Compound & Space group & Method & Remark & net spin moment [μ_B/atom] \\
\hline
Cr$_3$GaH & Pm$\bar{3}$m & PBEsol & - & 0.1 \\
V$_5$Si$_3$C Nowotny phase & - & r2SCAN & - & 0.0 \\
H1 Mn2 O6 Y1 & Cm, no. 8 & r²SCAN+rVV10 & - & 0.0 \\
LuCrF$_6$ & Imma & r²SCAN+U & - & 0.0 \\
Nb7C & I4/mmm & r²SCAN+rVV10 & - & 0.0 \\
LaVO$_3$ (lanthanum vanadium trioxide) & Imma & r²SCAN+U & - & 0.0 \\
GdTiSi & P4/nmm & PBE & - & 2.4 \\
Li$_4$VO$_4$F & P$\bar{1}$ & r2SCAN & - & 0.0 \\
SrFe$_5$NbO$_{11}$ & P6$_3$mc & r²SCAN+U & - & 0.0 \\
BaAl$_2$ & P6$_3$/mmc & r2SCAN & - & 0.0 \\
Sc3NiCuSi & C2 & r2SCAN & - & 0.0 \\
KNi$_2$Ge$_2$ & I4/mmm & r²SCAN+rVV10 & - & 0.0 \\
PdBr$_2$ (palladium dibromide) & C2/m & r2SCAN & - & 0.0 \\
AgVF7 & C2/c & r2SCAN & - & 0.0 \\
Cr$_2$SI$_3$ & Ima2 & r²SCAN+rVV10 & - & 1.2 \\
CeOCl (cerium(III) oxychloride) & P4/nmm & r²SCAN+rVV10 & - & 0.3 \\
BaMnCuAs$_2$ & P4$_2$/mmc & r2SCAN & - & 0.8 \\
EuNb$_4$S$_5$ & P$\bar{6}$m2 & r2SCAN & the magnetic order is undecided & 0.8 \\
Cs2HfCl6 & Fm-3m & r²SCAN+U & - & 0.0 \\
BaPtSbF & P4/nmm & r2SCAN & - & 0.0 \\
CsAu$_2$I$_3$ & Cmcm & r²SCAN+rVV10 & - & 0.0 \\
Cs$_2$FeCl$_6$ & Fm$\bar{3}$m & r²SCAN+U+rVV10 & - & 0.4 \\
Li$_3$Mg$_5$PbSb$_3$ & R3m & r²SCAN+rVV10 & - & 0.0 \\
Cs$_{13}$Ag$_5$F$_{19}$ & P$\bar{1}$ & r2SCAN & the magnetic order is undecided & 0.0 \\
TlMnRhSe3 & R3m & r2SCAN & - & 0.0 \\
YCu$_2$Si$_2$ & P4/nmm & r2SCAN & - & 0.0 \\
tetragonal Ni$_{12}$P$_5$ & - & PBE & - & 0.0 \\
CaEu$_2$H$_6$ & P$\bar{6}$2m & HSE06 & - & 1.6 \\
NiSnAs$_2$O$_6$ & R3 & r²SCAN+rVV10 & - & 0.0 \\
Cd1 O2 Sr1 & Pmmn, no. 59 & HSE06 & - & 0.0 \\
BiIrSe & P213 & r2SCAN & - & 0.0 \\
CrTcF$_6$ & P4/m & r²SCAN+U & - & 0.0 \\